First-principles data

We ran PBEsol on ZnMgY4 (No. 123) (remark: without LO-TO splitting) and found that its highest phonon wavenumber at q = 0 (without LO–TO splitting) is 211 cm⁻¹.

We ran PBEsol on CrZnF6 (No. 148) (-2.4% uniaxial strain along [0001]) (remark: without LO-TO splitting) and found that its highest phonon wavenumber at q = 0 (without LO–TO splitting) is 632 cm⁻¹.

When cubic TiS2 (Fd-3m) is calculated with LDA (remark: without LO-TO splitting), the highest phonon wavenumber at q = 0 (without LO–TO splitting) is 394 cm⁻¹.

When CdHgZn2S4 (Cm) (at 6 GPa) is calculated with Stillinger-Weber (force field) (remark: without LO-TO splitting), the highest phonon wavenumber at q = 0 (without LO–TO splitting) is 484 cm⁻¹.

We ran LDA on TiSn2S3Se3 (No. 156) (remark: without LO-TO splitting) and found that its highest phonon wavenumber at q = 0 (without LO–TO splitting) is 338 cm⁻¹.

We ran HSE06 on MnTaGaC (P-3m1) (remark: doubtful; without LO-TO splitting) and found that its highest phonon wavenumber at q = 0 (without LO–TO splitting) is 716 cm⁻¹.

We ran PET-MAD-S 1.6 (machine-learned potential) on Pb2CGe (No. 156) (remark: without LO-TO splitting) and found that its highest phonon wavenumber at q = 0 (without LO–TO splitting) is 448 cm⁻¹.

When Hg5CdS4Te2 (No. 156) (+2% uniaxial strain along [11-20]) is calculated with r²SCAN (remark: without LO-TO splitting), the highest phonon wavenumber at q = 0 (without LO–TO splitting) is 272 cm⁻¹.

When Ru2TaMg (No. 225) is calculated with SG4 (remark: without LO-TO splitting), the highest phonon wavenumber at q = 0 (without LO–TO splitting) is 339 cm⁻¹.

We ran MACE-MPA-0 (machine-learned potential) on Sc2HfNbGe2 (P-4m2) (on the lattice of Sc2TiNbGe2) (remark: without LO-TO splitting) and found that its highest phonon wavenumber at q = 0 (without LO–TO splitting) is 233 cm⁻¹.

We ran PET-OMAD-S (machine-learned potential) on MgCd2S2Te (No. 44) (remark: without LO-TO splitting) and found that its highest phonon wavenumber at q = 0 (without LO–TO splitting) is 321 cm⁻¹.

When InPtPdTi (No. 216) is calculated with PBEsol (remark: without LO-TO splitting), the highest phonon wavenumber at q = 0 (without LO–TO splitting) is 184 cm⁻¹.